DFT results

crystal & symmetry & case & functional & remark & result \\
\hline
CH3NH_ads → CH3N_ads + H_ads on aluminum-terminated Al3Ta(110) & - & - & r²SCAN+rVV10//rev-vdW-DF2 & not checked against measurements & reaction energy relative to isolated adsorbed species, without coadsorbate interactions 0.41 eV \\
Si(100)-(2×1), with one H on each dimer atom & - & etch step (*Si)2(*SiH)SiH + Br2(g) → (*Si)2(*SiH)SiBr + HBr(g) (Br2 replacing H), 1.18 nm² cell & r²SCAN+rVV10 & - & ΔZPE of adsorption before reaction 0.01 eV \\
the gas-phase reaction AsPhCl2 → AsCl2 + Ph & - & - & ωB97M(2)//PBE0-D3(BJ) & not checked against measurements & bond dissociation enthalpy (BDE) at 298 K 312.0 kJ mol⁻¹ \\
amorphous Ga-Zn oxide (Ga:Zn = 1:2) & - & O atom (neighbours Ga at 1.85 Å (which has 4 O), Ga at 1.89 Å (5 O), Zn at 1.97 Å (4 O); H at 2.25 Å; 2.25 Å from the defect) at interstitial H (charge 0; as H on metal; nearest metals Zn at 1.8 Å, Zn at 2.3 Å, Zn at 2.4 Å, Ga at 2.7 Å and Ga at 2.8 Å) & HSE06 on r²SCAN geometries & a learned potential made the glass; the structure isn't a minimum in HSE06; this form is never the stable one in HSE06 & Fermi contact coupling A_iso of ¹⁷O -31.1 MHz; smallest-magnitude principal component of the oxygen-17 hyperfine interaction -16.6 MHz; oxygen-17 principal hyperfine parameter A of intermediate magnitude -16.9 MHz; largest-magnitude principal component of the oxygen-17 hyperfine interaction -59.8 MHz \\
a-Al2O3 with an OH site density of 7.2 sites/nm² & - & reaction [CH3S]* + MoCl5 → Cl* + [CH3S]MoCl4 at a full inhibitor layer of methanethiol (bound by MeSH + OH* → CH3S* + H2O; 4.5 per nm²), less one molecule per cell,, in-plane cell area 1.11 nm², pressure of the gas 10 Pa & transition-state theory on r²SCAN+rVV10 & not checked against measurements; an unconfirmed saddle; one patch of a glass that a learned potential made; the slab has a lower form; with estimated vibrations & log10 of the site-normalized net reaction rate in s⁻¹ at 250 °C, with competing channels neglected 4.1; log10 of the site-normalized net reaction rate in s⁻¹ at 400 °C, with competing channels neglected 4.1; log10 of the site-normalized net reaction rate in s⁻¹ at 550 °C, with competing channels neglected 4.0 \\
O-covered Ru(0001) at a coverage of 11.9 O atoms/nm², starting from the clean surface & - & surface area of 0.76 nm² per cell & r²SCAN+rVV10 & - & initial-state mean Bader charge of the surface ruthenium atoms that go on to bond 2 added O -0.06 e; post-modification mean Bader charge of surface Ru bound to 2 added O 0.52 e; mean Ru–Ru back-bond length before modification, for back bonds that stay intact, surface Ru bonded to 2 of the added O 2.656 Å; post-modification average Ru–Ru back-bond distance (unbroken bonds) at surface Ru sites with 2 added O 2.680 Å \\
[Al(C7H4O3)(H2O)4]⁺ cation in water & - & octahedral, singlet, ligand bound by 1 carboxyl O and 1 phenolic O; ligand, in any protonation state: salicylate & B3LYP-D4/C-PCM with no outer waters & - & d(O–H) of the most positively charged hydrogen 0.973 Å; zero-point energy 524.0 kJ mol⁻¹; co-ordination number of the aluminum centre 6 \\
an extra Cu atom in amorphous W39Si23N38 & - & relaxed from the largest voids, mean over sites & r2SCAN & not checked against measurements; a learned potential made the glass & formation energy with μ_Cu = E(bulk Cu) 0.33 eV \\
gas-phase ion-pair formation e⁻ + SnMeBr2 → SnBr2⁻ + CH3⁺ + e⁻ & - & - & r²SCAN-D4//ωB97X-D3(BJ) & not checked against measurements & thermochemical reaction threshold ΔE(0 K) 9.33 eV \\
gas-phase reaction GaH2(iPr) → GaH + C3H8 & - & - & transition-state theory on ωB97M-V//PBE0-D3(BJ) & not checked against measurements & lg(k∞/s⁻¹) at T = 200 °C -12.9; lg(k∞/s⁻¹) at T = 300 °C -8.4; lg(k∞/s⁻¹) at T = 400 °C -5.2 \\
breakdown of CH3C already adsorbed on iridium (211) into CH3* and adsorbed C & - & - & rev-vdW-DF2 & - & TS bond distance of the cleaving C–C bond 2.02 Å; TS imaginary mode frequency with a frozen slab (absolute value) 462 cm-1; q_Bader(ads) at the TS -0.39 e; zero-point energy correction to the forward activation energy -0.08 eV \\
La4Pb3 & I-43d & r2SCAN-relaxed structure & HSE06 & its Fermi surface is small, so slight doping could change this greatly; it has a gap, or nearly one, in some functional, so may be no metal & product of bulk resistivity and electron mean free path, ρ₀λ, for constant mean free path 617 ×10⁻¹⁶ Ω m² \\
CoCl2⁻ + O dissociation channel of electron attachment to an isolated CoOCl2 molecule & - & - & CCSD(T)//ωB97X-D3(BJ) & not checked against measurements; some of this molecule's thresholds have a large triples correction & thermochemical reaction threshold ΔE(0 K) -0.48 eV \\
the gas-phase dissociative ionization e⁻ + AlMe(SiMe3) → AlMe⁺ + SiMe3 + 2 e⁻ & - & - & B2GP-PLYP-D3(BJ)//ωB97X-D3(BJ) & not checked against measurements & thermochemical reaction threshold ΔE(0 K) 9.10 eV \\
monoclinic hafnium oxide & P21/c & phosphorus-for-hafnium substitution (P_{Hf}), spin state with total moment 0 μB for defect charge +1 and 1 μB for defect charge 0, metastable form of the defect at charge 0 & r2SCAN & one charge is never the lowest (negative U); such values missed their lab check & energy released on relaxing charge state +1 from the equilibrium geometry of charge state 0 to its own 1.17 eV; Huang–Rhys S of the final charge state +1 after a vertical transition at the geometry of charge state 0 37; ħω_eff, charge state q = +1, along the +1/0 configuration coordinate 26 meV; ħω_eff, charge state q = 0, along the +1/0 configuration coordinate 23 meV \\
OH⁻ attack on a Si(OH)3-OSiH3 cluster representing SiO2 with Si–O bond rupture in aqueous medium & - & 4 additional explicit water molecules, 1 M etchant, associative mechanism & r²SCAN-D4/SMD//B3LYP-D4 & this method missed its lab check & Gibbs free energy of association of the separated reactants into the reactant complex at 25 °C -25.7 kJ mol⁻¹; free energy of TS1 (Si–O formation with H transfer) relative to the isolated reactants at 25 °C 37.9 kJ mol⁻¹; ΔG(separated reactants → intermediate adduct) at 25 °C 4.9 kJ mol⁻¹; ΔG_TS2 relative to the free reactants (Si-O breaking, T = 25 °C) 24.8 kJ mol⁻¹; ΔG of the product complex vs. separated reactants (25 °C) -27.7 kJ mol⁻¹ \\